DFT results

In5AsP4 [I-4, tetragonal]
functional: r2SCAN+rVV10
compression modulus: 68 GPa